DFT results

rock-salt ScSb [Fm-3m] by DFT (PBE) -> elastic constant C44 23.88 GPa, isotropic Poisson ratio (VRH) 0.270, isotropic aggregate VP 4.590 km s⁻¹, polycrystalline transverse sound velocity 2.575 km s⁻¹, Debye temperature (elastic) 290.2 K
Ga₂InAs₃ [I4̄m2, tetragonal] by PET-OMAD-S (machine-learned potential) -> B0 60 GPa
Mg₂BaP₂ [P3̄m1, trigonal] by PET-OMat-S+D3(BJ) (machine-learned potential) -> enthalpy of formation -0.95 eV per atom
ZrTe [P6̄m2, hexagonal], -1.2% uniaxial strain along [0001] by DFT (PBE) -> average Fermi velocity 2.972 10⁵ m/s, strain-induced change in total energy 1.433 meV per atom, longitudinal stress in uniaxial tension (+) or compression (−) -1.473 GPa
NbP₂ [P6/mmm, hexagonal] by DFT (PBE) -> cell volume per atom 14.8 A^3/atom
MoSi2-type Ti2Pd [I4/mmm], +0.75% biaxial strain in the (001) plane by MEAM (force field) (remark: doubtful: it relaxed to a cell whose proportions differ from the given one's by over 8%) -> lowest zone-centre optic mode frequency (negative when imaginary) 187.3 cm⁻¹
ScHf₃N₄ [Pm3̄m, cubic] by SCAN (remark: doubtful: it includes the strain energy of another functional's geometry) -> mixing energy relative to HfN and ScN in the Fm3̄m structure -48.29 meV per atom
T2-Al₂MgC₂, +2% uniaxial strain along [11-20] by DFT (PBE) -> electron effective mass 0.36 mₑ